Calculated properties

## m-hafnium oxide, tungsten–vacancy defect pair (W_Hf–Va_O), charge +2, spin 1, on the O site with 3 Hf at a mean 2.08 Å, about C1 symmetry, nucleus: O with 1 W at 2.00 Å and 2 Hf at 2.12 to 2.14 Å, 2.0 Å from the atom with the most spin
DD-PBE0 on HSE06 geometries results
remark: the sign means little, as η is near 1
¹⁷O NQCC: 3.04 MHz